First-principles data

[DFT (PBEsol)] lone Mo adatom on the Mn-alloyed W(110) surface, with Mn in 25% of top-layer sites (remark: the added element's arrangement is assumed): closest W separation at the diffusion saddle point (lowest-barrier hop) = 2.34 Å, transition-state height above the clean surface's topmost atom, for the lowest-barrier hop = 1.86 Å, Bader charge at the transition state of the lowest-barrier hop = -0.05 e, absolute Hirshfeld spin moment of the adatom at the saddle point of the easiest hop = 0.00 Bohr magnetons